Relaxed structures from a DFT study of Sb on P's site at the P core of the 30° Shockley partial in InP (F-43m)

They can include metastable forms and reference structures, such as a clean host or a free molecule. Learned potentials proposed many of the starting structures, and made any amorphous part.

The defect in the dipole's cell (In288P287Sb, charge +2), relaxed in r2SCAN:
576
Lattice="22.3452 -20.4671 0.9988 21.172 20.4671 -0.9253 0 0 16.707" pbc="T T T"
P 13.007 9.79 -0.402
P 27.514 9.776 -0.254
In 15.434 10.633 -0.281
In 29.91 10.635 -0.347
P 15.463 13.199 -0.263
P 17.902 6.392 -0.226
P 25.145 6.371 -0.188
In 20.319 7.229 -0.189
In 27.543 7.227 -0.241
P 20.287 9.784 -0.209
In 22.699 10.629 -0.202
P 22.698 13.186 -0.169
In 17.89 14.039 -0.183
In 25.104 14.038 -0.202
P 22.813 2.965 -0.1
In 25.211 3.819 -0.116
P 17.958 16.6 -0.098
P 25.132 16.594 -0.12
In 20.384 17.468 -0.071
In 15.888 0.443 0.016
In 22.952 0.414 0.034
P 13.549 -0.466 0.1
In 13.536 -3.025 0.295
In 27.981 -3.001 0.262
P 30.525 -7.242 0.402
P 32.976 -3.767 0.405
In 11.187 -6.586 0.463
In 32.945 -6.355 0.499
P 11.221 -4.076 0.473
P 8.741 -7.293 0.616
In 6.352 -2.997 0.744
In 35.417 -2.938 0.836
P 6.372 -0.427 0.86
In 4.033 0.463 0.962
P 42.926 -0.438 1.076
In 40.535 0.428 1.134
P 35.586 -0.39 1.217
P 4.4 2.998 1.239
In 6.847 3.847 1.294
P 6.917 6.401 1.417
In 35.925 3.9 1.509
P 35.975 6.442 1.551
In 9.36 7.198 1.619
Sb 9.979 -0.597 1.722
P 11.941 2.981 1.725
P 33.521 3.129 1.698
In 31.138 7.302 1.719
P 31.133 9.839 1.733
In 11.795 10.659 1.67
In 14.346 3.872 1.846
P 14.264 6.418 1.767
P 28.762 6.389 1.84
P 16.661 9.801 1.818
In 26.303 10.613 1.843
In 28.812 3.836 1.923
P 21.526 6.374 1.909
In 16.688 7.246 1.851
In 23.934 7.218 1.902
P 23.898 9.771 1.885
In 19.081 10.638 1.877
P 19.093 13.196 1.908
P 26.285 13.162 1.875
In 21.508 14.046 1.928
P 31.259 -0.463 2.034
P 19.192 2.976 1.959
P 26.426 2.966 1.976
In 21.601 3.82 1.98
P 21.562 16.604 2.014
In 23.974 17.471 1.991
P 24.172 -0.447 2.13
In 19.364 0.427 2.138
In 26.56 0.415 2.114
In 21.934 -16.618 2.238
P 16.964 -0.423 2.179
In 12.455 0.51 2.165
P 19.522 -17.484 2.28
P 22.004 -14.062 2.328
In 24.422 -13.212 2.338
In 21.995 -6.394 2.342
P 21.927 -3.839 2.267
In 17.108 -2.976 2.296
In 24.337 -2.998 2.282
In 33.497 0.664 2.33
In 17.207 -13.183 2.391
P 24.443 -10.653 2.371
P 17.204 -10.634 2.42
In 19.614 -9.79 2.372
In 26.863 -9.813 2.419
P 26.852 -7.253 2.39
P 19.584 -7.236 2.356
In 14.754 -6.4 2.442
P 29.227 -3.852 2.374
P 14.713 -3.844 2.399
In 31.639 -2.973 2.419
In 29.272 -6.413 2.47
In 9.953 -3.273 2.525
P 31.727 -10.692 2.566
In 12.379 -9.816 2.562
P 12.36 -7.271 2.6
P 34.163 -7.229 2.611
In 7.513 -6.479 2.717
In 36.597 -6.409 2.817
P 7.522 -3.937 2.784
P 36.658 -3.844 2.899
In 7.645 0.512 2.89
In 39.106 -3.013 2.999
P 2.959 -0.435 3.085
In 0.573 0.435 3.135
P 39.354 -0.462 3.208
In 36.973 0.382 3.289
P 8.095 2.989 3.397
P 37.1 2.959 3.548
In 10.586 3.716 3.746
P 10.581 6.305 3.731
In 34.779 7.278 3.655
In 32.378 3.994 3.819
P 32.351 6.517 3.8
In 12.998 7.208 3.838
P 13.006 9.783 3.777
In 29.925 10.655 3.837
In 27.553 7.238 3.931
P 27.525 9.789 3.923
In 15.432 10.628 3.898
P 15.458 13.194 3.914
P 15.544 2.975 3.973
P 30.043 2.967 3.987
In 17.966 3.824 4.033
P 17.895 6.381 3.954
P 25.154 6.377 3.989
In 20.312 7.225 3.991
P 20.286 9.783 3.969
In 22.699 10.633 3.976
P 22.708 13.192 4.009
In 17.883 14.034 3.999
In 25.117 14.048 3.978
P 22.822 2.969 4.077
In 25.219 3.824 4.057
P 17.945 16.594 4.09
P 25.173 16.609 4.057
In 20.367 17.461 4.112
P 27.745 -0.457 4.229
P 20.596 -0.436 4.218
In 22.986 0.419 4.213
In 30.126 0.393 4.167
P 23.125 -17.476 4.322
In 25.547 -16.612 4.333
In 15.725 0.431 4.259
In 18.321 -16.62 4.377
P 25.627 -14.056 4.43
In 20.803 -13.204 4.422
P 23.208 -7.244 4.437
In 18.382 -6.391 4.447
P 25.563 -3.851 4.387
P 18.323 -3.838 4.378
In 20.724 -2.988 4.351
In 27.976 -3.004 4.434
P 13.298 -0.426 4.396
P 18.393 -14.062 4.462
In 28.051 -13.208 4.5
P 20.815 -10.647 4.458
P 28.089 -10.646 4.519
In 16.007 -9.791 4.52
In 23.229 -9.801 4.456
P 15.979 -7.243 4.513
In 25.625 -6.407 4.467
In 13.492 -2.983 4.469
P 13.608 -10.653 4.615
In 30.518 -9.808 4.633
P 30.532 -7.231 4.574
P 32.987 -3.739 4.555
In 11.131 -6.396 4.684
In 32.948 -6.33 4.666
P 11.092 -3.817 4.722
P 8.736 -7.264 4.798
In 6.419 -3.018 4.91
In 35.456 -2.986 4.995
P 6.656 -0.449 5.046
In 33.598 0.657 5.137
In 4.232 0.432 5.155
P 42.883 -0.446 5.271
In 40.506 0.431 5.33
P 35.841 -0.477 5.426
P 4.427 2.987 5.413
In 6.859 3.848 5.482
In 35.964 3.91 5.649
P 6.922 6.402 5.595
P 35.989 6.449 5.726
In 9.362 7.203 5.788
In 11.793 10.663 5.843
P 11.841 2.885 5.923
P 33.58 3.104 5.871
P 14.231 6.356 5.946
In 31.139 7.302 5.903
P 31.134 9.838 5.917
In 14.278 3.792 6.03
In 28.816 3.836 6.048
P 28.763 6.39 6.014
In 16.658 7.214 6.027
P 16.648 9.776 5.995
In 26.309 10.624 6.017
P 19.2 2.977 6.134
P 21.531 6.379 6.084
In 23.938 7.225 6.074
P 23.904 9.778 6.06
In 19.069 10.624 6.054
P 19.089 13.184 6.086
P 26.298 13.176 6.056
In 21.505 14.04 6.103
P 31.498 -0.379 6.246
P 26.43 2.968 6.152
In 21.607 3.826 6.153
P 21.562 16.6 6.186
In 23.973 17.473 6.157
P 17.008 -0.438 6.303
P 24.177 -0.444 6.325
In 19.393 0.429 6.286
In 26.564 0.417 6.306
In 21.928 -16.611 6.415
P 19.516 -17.48 6.452
P 22.003 -14.056 6.505
In 24.419 -13.198 6.516
P 24.447 -10.641 6.547
P 19.587 -7.233 6.539
In 21.999 -6.392 6.522
P 14.721 -3.856 6.532
P 21.933 -3.837 6.453
P 29.26 -3.824 6.539
In 17.114 -2.991 6.459
In 24.342 -2.996 6.462
In 17.22 -13.178 6.561
P 17.21 -10.629 6.603
In 19.619 -9.786 6.552
In 26.868 -9.8 6.599
P 26.866 -7.238 6.566
In 14.768 -6.409 6.602
In 29.288 -6.391 6.64
In 31.674 -2.92 6.574
In 12.114 0.406 6.562
P 31.727 -10.688 6.74
In 12.384 -9.833 6.7
P 12.377 -7.293 6.709
P 34.161 -7.225 6.78
In 7.529 -6.456 6.906
In 9.926 -3.11 6.918
In 36.599 -6.426 7.002
P 7.526 -3.909 6.999
P 36.66 -3.864 7.089
In 39.1 -3.01 7.186
P 2.964 -0.431 7.205
In 7.671 0.453 7.241
In 0.577 0.439 7.279
P 39.351 -0.458 7.429
In 36.996 0.461 7.488
P 8.084 2.97 7.58
P 9.929 -0.63 7.731
P 37.122 3.006 7.722
In 34.777 7.295 7.82
In 10.559 3.741 7.94
In 32.36 3.939 7.934
P 10.574 6.32 7.908
P 13.005 9.783 7.95
P 32.367 6.473 7.97
In 12.996 7.208 8.012
In 29.912 10.64 8.017
P 15.558 2.974 8.142
P 17.895 6.388 8.128
In 27.546 7.23 8.102
P 20.284 9.782 8.145
P 27.515 9.78 8.099
In 15.433 10.622 8.077
P 15.463 13.188 8.098
P 30.017 3.004 8.158
In 17.971 3.836 8.2
In 25.214 3.824 8.228
P 25.147 6.376 8.166
In 20.313 7.227 8.164
In 22.697 10.628 8.151
P 22.698 13.184 8.186
In 17.888 14.034 8.177
In 25.104 14.035 8.153
P 25.127 16.589 8.235
In 30.193 0.461 8.273
P 22.817 2.968 8.254
P 17.956 16.596 8.269
In 20.382 17.465 8.292
P 20.564 -0.432 8.407
P 27.822 -0.443 8.391
In 15.865 0.442 8.389
In 22.963 0.417 8.396
P 23.127 -17.474 8.494
In 25.552 -16.611 8.5
In 20.713 -2.983 8.529
P 13.528 -0.484 8.488
In 18.356 -16.605 8.559
P 18.403 -14.051 8.64
P 25.627 -14.054 8.601
In 20.813 -13.197 8.601
P 20.824 -10.641 8.635
In 23.238 -9.794 8.635
P 23.221 -7.237 8.614
In 18.374 -6.387 8.627
In 25.637 -6.397 8.643
P 18.309 -3.833 8.561
P 25.585 -3.838 8.563
In 13.554 -3.039 8.643
In 28.003 -2.997 8.6
In 28.053 -13.214 8.679
P 28.087 -10.65 8.698
In 15.997 -9.786 8.696
P 15.967 -7.235 8.695
P 32.966 -3.757 8.728
P 13.588 -10.628 8.795
In 30.515 -9.813 8.81
P 30.525 -7.235 8.75
In 11.18 -6.571 8.834
In 32.944 -6.351 8.842
P 11.232 -4.056 8.845
P 8.741 -7.288 8.976
In 6.345 -3.008 9.093
In 35.415 -3.023 9.16
P 6.383 -0.445 9.23
In 4.05 0.47 9.346
P 35.718 -0.458 9.53
P 42.928 -0.442 9.455
In 40.545 0.432 9.518
P 4.403 3.004 9.597
In 6.858 3.83 9.664
In 35.995 3.93 9.822
P 6.919 6.387 9.778
In 33.556 0.675 9.941
P 35.985 6.459 9.893
P 9.972 -0.641 9.978
P 33.572 3.155 10.049
In 9.358 7.198 9.972
In 11.794 10.655 10.02
P 11.894 2.919 10.067
P 14.245 6.38 10.118
In 31.149 7.286 10.068
P 31.138 9.826 10.091
In 14.305 3.822 10.198
In 28.798 3.854 10.234
P 28.763 6.401 10.19
In 16.669 7.225 10.207
P 16.653 9.784 10.176
P 23.904 9.781 10.237
In 19.074 10.627 10.232
In 26.31 10.63 10.194
P 26.306 13.184 10.227
P 19.189 2.976 10.309
P 26.424 2.968 10.324
In 21.597 3.825 10.328
P 21.526 6.378 10.26
In 23.933 7.227 10.251
P 19.091 13.187 10.266
In 21.507 14.04 10.284
In 23.974 17.465 10.348
P 21.562 16.598 10.373
P 16.962 -0.429 10.533
P 24.202 -0.441 10.483
P 31.392 -0.435 10.452
In 12.245 0.407 10.484
In 19.359 0.428 10.49
In 26.593 0.42 10.458
P 19.529 -17.479 10.638
In 21.942 -16.612 10.597
P 21.939 -3.835 10.622
In 24.35 -2.994 10.634
P 22.006 -14.056 10.684
In 17.224 -13.174 10.737
In 24.424 -13.205 10.695
P 24.447 -10.645 10.726
In 19.621 -9.786 10.725
P 19.592 -7.233 10.711
P 26.862 -7.239 10.745
In 22.003 -6.39 10.695
P 29.253 -3.83 10.724
In 17.11 -2.982 10.651
P 17.21 -10.628 10.773
In 26.867 -9.801 10.777
In 14.76 -6.405 10.795
In 29.285 -6.401 10.821
P 14.718 -3.851 10.755
In 9.964 -3.107 10.823
In 31.681 -2.995 10.78
P 31.725 -10.691 10.918
In 12.381 -9.823 10.911
P 12.367 -7.279 10.951
P 34.159 -7.231 10.958
In 7.534 -6.435 11.07
P 7.559 -3.885 11.131
In 36.594 -6.42 11.176
In 7.816 0.427 11.157
P 36.644 -3.847 11.26
In 39.092 -3.015 11.355
P 2.95 -0.441 11.443
In 0.57 0.438 11.503
P 39.289 -0.451 11.574
In 36.937 0.478 11.648
P 8.138 2.926 11.734
P 37.106 3.017 11.907
In 34.787 7.269 12.005
In 10.598 3.724 12.096
P 10.585 6.308 12.082
P 32.366 6.472 12.148
P 13.006 9.782 12.128
In 32.326 3.947 12.156
In 13.003 7.206 12.189
In 29.924 10.662 12.185
P 15.535 2.971 12.322
P 29.993 3.002 12.339
P 17.891 6.376 12.307
P 25.15 6.383 12.338
In 20.309 7.223 12.343
In 27.546 7.247 12.279
P 20.287 9.78 12.322
P 27.524 9.797 12.274
In 15.43 10.63 12.254
In 22.7 10.632 12.329
P 15.453 13.199 12.276
In 25.123 14.05 12.329
P 22.817 2.97 12.424
In 17.959 3.819 12.382
In 25.21 3.831 12.401
P 22.714 13.191 12.362
In 17.881 14.036 12.352
P 17.938 16.598 12.444
P 25.185 16.61 12.408
In 30.142 0.468 12.515
In 20.363 17.46 12.466
P 27.788 -0.453 12.575
P 20.597 -0.438 12.561
In 15.68 0.426 12.579
In 22.984 0.421 12.552
P 23.128 -17.474 12.683
In 18.353 -16.602 12.737
In 25.552 -16.611 12.692
P 18.323 -3.841 12.734
P 25.577 -3.841 12.742
In 20.724 -2.99 12.703
P 13.249 -0.442 12.693
P 25.626 -14.055 12.786
P 18.394 -14.048 12.819
In 20.807 -13.196 12.778
P 20.817 -10.64 12.813
In 23.233 -9.795 12.811
P 23.214 -7.238 12.792
In 18.383 -6.393 12.8
In 25.631 -6.4 12.822
In 13.484 -2.994 12.821
In 27.995 -3.006 12.789
In 28.053 -13.215 12.857
P 28.087 -10.652 12.874
In 16.007 -9.795 12.873
P 15.979 -7.246 12.868
P 30.524 -7.237 12.931
P 32.969 -3.769 12.929
P 13.608 -10.665 12.964
In 30.514 -9.815 12.988
In 11.122 -6.376 13.009
In 32.945 -6.364 13.026
P 11.072 -3.794 13.018
P 8.734 -7.257 13.15
In 6.427 -2.999 13.26
In 35.417 -3.01 13.349
P 6.695 -0.437 13.334
In 4.263 0.431 13.475
P 42.847 -0.445 13.622
P 35.69 -0.442 13.716
In 40.468 0.437 13.69
P 4.443 2.982 13.763
In 6.888 3.812 13.821
P 6.932 6.376 13.939
In 35.984 3.929 14.029
P 35.978 6.46 14.091
In 9.366 7.197 14.142
In 33.532 0.677 14.234
P 33.559 3.159 14.245
In 31.139 7.292 14.246
In 11.795 10.658 14.198
P 11.86 2.901 14.269
P 14.237 6.365 14.3
P 16.651 9.781 14.348
P 31.134 9.83 14.257
In 14.29 3.802 14.387
In 28.779 3.858 14.429
P 21.53 6.377 14.436
P 28.755 6.403 14.363
In 16.663 7.219 14.382
In 23.937 7.224 14.429
P 23.903 9.777 14.414
In 19.073 10.626 14.406
In 26.308 10.624 14.372
P 19.092 13.186 14.435
P 26.298 13.175 14.41
P 19.199 2.976 14.483
P 26.407 2.967 14.497
In 21.606 3.824 14.505
In 21.508 14.041 14.453
P 21.568 16.6 14.535
In 23.979 17.474 14.504
P 16.994 -0.436 14.621
P 31.363 -0.449 14.635
In 19.383 0.427 14.622
In 26.545 0.417 14.638
P 24.162 -0.447 14.661
P 19.511 -17.479 14.817
In 21.928 -16.611 14.774
P 21.93 -3.839 14.805
In 17.103 -2.987 14.807
In 24.339 -2.998 14.814
P 21.998 -14.055 14.861
In 17.218 -13.175 14.923
In 24.415 -13.2 14.871
P 24.443 -10.643 14.902
In 19.616 -9.787 14.907
P 19.584 -7.234 14.895
P 26.859 -7.242 14.922
In 21.995 -6.393 14.876
P 14.708 -3.852 14.89
P 29.245 -3.836 14.908
In 12.125 0.411 14.859
P 17.205 -10.628 14.96
In 12.381 -9.834 15.045
In 26.865 -9.804 14.953
P 12.37 -7.294 15.034
In 14.761 -6.407 14.953
In 29.282 -6.406 15.003
In 31.673 -3.007 14.979
P 31.728 -10.693 15.093
P 34.16 -7.231 15.141
In 9.929 -3.127 15.231
In 7.526 -6.45 15.261
In 36.59 -6.403 15.357
P 7.524 -3.904 15.351
P 36.633 -3.831 15.453
In 39.084 -3.008 15.537
P 2.966 -0.43 15.52
In 0.578 0.438 15.61
In 7.664 0.454 15.55
P 39.266 -0.447 15.766
P 9.939 -0.628 15.873
In 36.896 0.462 15.895
P 8.099 2.965 15.94
P 37.096 3.008 16.101
In 34.767 7.297 16.198
In 10.579 3.74 16.291
P 10.58 6.321 16.263
P 32.351 6.485 16.321
In 32.32 3.955 16.365
In 13.001 7.216 16.365
P 15.57 2.981 16.497
P 29.982 3.001 16.508
In 17.98 3.839 16.554
P 27.742 -0.455 16.731
P 20.551 -0.432 16.749
In 30.098 0.461 16.681
P 23.131 -17.477 16.845
In 25.557 -16.615 16.847
In 18.336 -16.609 16.921
P 25.629 -14.058 16.95
P 18.299 -3.83 16.911
P 25.568 -3.848 16.917
In 20.705 -2.984 16.88
P 18.392 -14.055 16.999
In 20.804 -13.201 16.958
In 28.057 -13.221 17.017
P 28.088 -10.657 17.045
P 20.817 -10.646 16.99
In 23.231 -9.8 16.99
P 15.958 -7.232 17.048
P 23.212 -7.244 16.968
In 18.366 -6.385 16.98
In 25.627 -6.405 16.999
P 13.579 -10.624 17.148
In 15.99 -9.785 17.053
In 30.515 -9.818 17.163
